Simulation summary

crystal & symmetry & case & method & result \\
\hline
Ga3Al3NAs5 & Pm & neutral Al vacancy (next to 2 N), 24-atom cell & r2SCAN+SOC & density of states within about 0.4 eV of the Fermi level 0.235 states/eV per atom \\
tetragonal Co$_4$Ga$_3$Al & P4/mmm, #123 & - & DFT-PBEsol & density of states within about 0.4 eV of the Fermi level 0.592 states/eV per atom \\
Sc4CSb2 & I4/mmm & neutral Sc vacancy (14-fold site), 35-atom cell & SCAN+rVV10 & density of states within about 0.4 eV of the Fermi level 0.648 states/eV per atom \\
rhombohedral Mg$_4$PdAg$_2$ & R$\bar{3}$m, #166 & Pt at the Ag position, 1 in 8 & DFT-PBEsol & density of states within about 0.4 eV of the Fermi level 0.335 states/eV per atom \\
A15 Nb3Ge & Pm-3n & Mg substituting for Nb, 16.7% Mg & HISS & density of states within about 0.4 eV of the Fermi level 0.455 states/eV per atom \\
ZrVB4 & P6/mmm & Nb substituting for Zr, 1 in 4 & DFT-PBEsol & density of states within about 0.4 eV of the Fermi level 0.359 states/eV per atom \\
triclinic Ta$_9$Re$_2$Si$_{16}$ & P1, #1 & close pair & hybrid DFT (HSE06) & density of states within about 0.4 eV of the Fermi level 0.272 states/eV per atom \\
Ca3La2 & R-3m & - & r2SCAN+SOC & density of states within about 0.4 eV of the Fermi level 1.271 states/eV per atom \\
tetragonal TiRh$_2$Pd & P4/mmm, #123 & neutral missing Ti atom, 32-atom cell & DFT-PBEsol & density of states within about 0.4 eV of the Fermi level 0.916 states/eV per atom \\
monoclinic Ta$_2$NbIn$_2$S$_6$ & C2, #5 & - & DFT-PBEsol & density of states within about 0.4 eV of the Fermi level 0.263 states/eV per atom \\
tetragonal Sr$_2$Ag$_4$Zn$_3$In & P$\bar{4}$m2, #115 & - & OFR2 & density of states within about 0.4 eV of the Fermi level 0.469 states/eV per atom \\
tetragonal BaPt$_2$Zn$_2$ & I4/mmm, #139 & La at the Ba position, 1 in 5 & DFT-PBEsol & density of states within about 0.4 eV of the Fermi level 0.402 states/eV per atom \\
Pt2Al3 & P-3m1 & Sc substituting for Al (6-fold site), 1 in 18 & MVS & density of states within about 0.4 eV of the Fermi level 0.207 states/eV per atom \\
tetragonal LaCu$_4$AsP$_2$ & P4/nmm, #129 & neutral missing As atom, 32-atom cell & DFT-PBEsol & density of states within about 0.4 eV of the Fermi level 0.237 states/eV per atom \\
tetragonal Ag$_2$MnSnS$_4$ & I$\bar{4}$2m, #121 & Al at the Sn position, 1 in 4 & DFT-PBEsol & density of states within about 0.4 eV of the Fermi level 0.227 states/eV per atom; spin polarisation near the Fermi level 73.63 %; net spin moment of the cell 18.91 μB; largest spin moment on one atom 3.967 μB \\
tetragonal CaMg$_2$Cu$_2$ & I4/mmm, #139 & Zn at the Cu position, 1 in 10 & hybrid DFT (HSE06) & density of states within about 0.4 eV of the Fermi level 0.395 states/eV per atom \\